Crystal	Symmetry	System	Functional	Remark	γ_surf [J/m2]
Ti4AlSiN2(11-20) slab	P-6m2	5.9 Å film	HSE06	doubtful: it includes the strain energy of another functional's geometry	2.27